crystal; space group; theory; result
CsSbTeO6; No. 74; DFT (r2SCAN); "electron DOS effective mass 0.29 m₀; effective density of states at the conduction band edge at 300 K 3.9e+18 cm^-3; ΔE to next CB 4.28 eV; m_h* 2.7 m₀; valence-band density-of-states effective mass 5.4 m₀; effective density of states in the valence band at 300 K 3.1e+20 cm^-3"
potassium magnesium oxide K2MgO2; No. 72; DFT (r2SCAN); "electron DOS effective mass 0.41 m₀; effective density of states at the conduction band edge at 300 K 6.5e+18 cm^-3; ΔE to next CB 2.89 eV; m_h* 2.7 m₀; valence-band density-of-states effective mass 2.8 m₀; effective density of states in the valence band at 300 K 1.2e+20 cm^-3"
CsO3; P21/c; DFT (r2SCAN); "electron DOS effective mass 12 m₀; effective density of states at the conduction band edge at 300 K 1.1e+21 cm^-3; CB1–CB2 separation within the CBM spin channel 0.00 eV; m_h* 20 m₀; valence-band density-of-states effective mass 13 m₀; effective density of states in the valence band at 300 K 1.2e+21 cm^-3"
Nb3SI6Br; P3m1; r2SCAN+rVV10; "electron DOS effective mass 1.3 m₀; effective density of states at the conduction band edge at 300 K 3.6e+19 cm^-3; ΔE to next CB 0.89 eV; m_h* 4.7 m₀; valence-band density-of-states effective mass 7.2 m₀; effective density of states in the valence band at 300 K 4.9e+20 cm^-3"
thallium manganese bromide Tl5MnBr8; No. 5; r2SCAN+U+rVV10; "electron DOS effective mass 5.5 m₀; effective density of states at the conduction band edge at 300 K 3.2e+20 cm^-3; CB1–CB2 separation within the CBM spin channel 0.00 eV; m_h* 3.1 m₀; valence-band density-of-states effective mass 5.1 m₀; effective density of states in the valence band at 300 K 2.9e+20 cm^-3"
half-Heusler NbIrSn; -; DFT (r2SCAN); "electron DOS effective mass 0.64 m₀; effective density of states at the conduction band edge at 300 K 1.3e+19 cm^-3; ΔE to next CB 0.93 eV; m_h* 0.70 m₀; valence-band density-of-states effective mass 3.7 m₀; effective density of states in the valence band at 300 K 1.8e+20 cm^-3"
C14H26N2O12Zn; P-1; r2SCAN+rVV10; "electron DOS effective mass 8.7 m₀; effective density of states at the conduction band edge at 300 K 6.5e+20 cm^-3; ΔE to next CB 0.65 eV; m_h* 16 m₀; valence-band density-of-states effective mass 8.5 m₀; effective density of states in the valence band at 300 K 6.2e+20 cm^-3"
EuMgNiH4; P213; DFT (r2SCAN); "electron DOS effective mass 2.6 m₀; effective density of states at the conduction band edge at 300 K 1.1e+20 cm^-3; CB1–CB2 separation within the CBM spin channel 0.00 eV; separation between E_c↑ and E_c↓ 0.36 eV; m_h* 30 m₀; valence-band density-of-states effective mass 18 m₀"